DFT results

## CoRuAl₂ in Fm3̄m
phonons alone in PBEsol, at 300 K results
electron mean free path λ (300 K): 21.0 nm

## CaY₂C₆ in C2/m, wavelength: 532, thickness: 10
GGA-PBEsol results
minimum ħω_p over polarizations: 3.54 eV
width of the transparency window above the lowest plasmon: 0.59 eV
reflectance R at λ = 532 nm: 47 %
−ε′/ε″ (532 nm): 1.81
L* value: 81
a* (CIE 1976 L*a*b*): 7

## YZr₂ in Cmcm
r²SCAN results
density: 5.73 g/cm3
cohesive energy per atom: 5.09 eV/atom
D(EF): 0.871 per eV per atom

## hexagonal lithium iodate
HSE results
theoretical smallest valence-to-conduction band separation at the same k-point: 5.33 eV